Computed values

## Ru(0001) slab with H adatoms in threefold fcc sites at full monolayer coverage, C atom (in C6H19N2Si, which has no bond to the surface; bonded to 3 H and Si; C-Si 1.87 Å) of reacted SiMe2(NMe2)2 (turned into C6H19N2Si (with H from the slab, with no bond to the surface)), 0.99 nm⁻² coverage
RPBE ΔSCF on r2SCAN+rVV10 geometries results
remark: its lab check passed, but had no case like this; other products may be lower; a charge-transfer final state, so the main line may lie higher
C 1s binding energy (referenced to the Fermi level, calibrated to one measured line): 286.12 eV

## amorphous SiO2 with 4.1 OH per nm², C atom (in a molecule with no bond to the surface; bonded to 3 H and N; one of 6 alike) of intact adsorbed SiH(NMe2)3, coverage 0.69 per nm²
HSE06 ΔSCF on r2SCAN+rVV10 geometries results
remark: its lab check passed, but had no case like this; one small patch, and a learned potential made the glass; the surface is metastable, as it has a lower form
binding energy E_b of the carbon 1s level with respect to the vacuum level of the surface without adsorbates (calibrated to one measured line): 291.11 eV

## bare RuAl (110) substrate, C atom (in C4H11NSi; bonded to 2 H, N and C; one of 2 alike) of reacted SiH3(NEt2) (split into C4H11NSi (on Al and Ru) and 2 × H (on Ru)), 1.00 nm⁻² coverage
RPBE ΔSCF on r2SCAN+rVV10 geometries results
remark: its lab check passed, but had no case like this; other products may be lower
C 1s binding energy (referenced to the Fermi level, calibrated to one measured line): 285.37 eV

## uncovered (110) face of molybdenum, C atom (bonded to 3 H and N; one of 2 alike) of intact adsorbed 1,3-dimethylimidazol-2-ylidene, 0.89 nm⁻² coverage
PBEsol ΔSCF on r2SCAN+rVV10 geometries results
remark: its lab check passed, but had no case like this
C 1s binding energy (referenced to the Fermi level, calibrated to one measured line): 286.02 eV

## hydroxylated α-Al2O3(0001) (15.3 bridging OH/nm²), C atom (in C6H6N; bonded to N and 2 C) of the adsorbed product of the step OH* + aniline → NHPh* + H2O, 0.73 nm⁻² coverage
PBEsol ΔSCF on r2SCAN+rVV10 geometries results
remark: the product may have lower forms
binding energy E_b of the carbon 1s level with respect to the vacuum level of the surface without adsorbates (calibrated to one measured line): 289.64 eV

## gaseous dimethylzinc (ZnMe2), C atom (bonded to 3 H and Zn; one of 2 alike), free molecule
RPBE ΔSCF on r2SCAN+rVV10 geometries results
remark: its lab check passed, but lacked some of these elements
C 1s XPS binding energy on the vacuum scale with single-line experimental calibration: 289.55 eV
carbon 1s core-electron binding energy shift (ΔCEBE) from C bonded to 4 H in gaseous CH4: -1.29 eV

## Si(100)-(2×1), with one OH and one H on each dimer, and every OH on the same side of the row, C atom (bonded to 3 H and C; one of 3 alike) of intact adsorbed AlEt3, coverage 0.85 per nm²
HSE06 ΔSCF on r2SCAN+rVV10 geometries results
remark: its lab check passed, but had no case like this
binding energy E_b of the carbon 1s level with respect to the vacuum level of the surface without adsorbates (calibrated to one measured line): 288.59 eV

## OH-terminated m-HfO2(-111) (terminal OH: 2.3 nm⁻², bridging OH: 2.3 nm⁻²), C atom (in C2F3O2; bonded to 2 O and C) of reacted CF3COOH (split into C2F3O2 (on Hf) and H (on O)), 0.76 nm⁻² coverage
r2SCAN ΔSCF on r2SCAN+rVV10 geometries results
remark: its lab check passed, but had no case like this; other products may be lower; less sure, as electrons probably drifted into a level that the hole pulls down
binding energy E_b of the carbon 1s level with respect to the vacuum level of the surface without adsorbates (calibrated to one measured line): 294.29 eV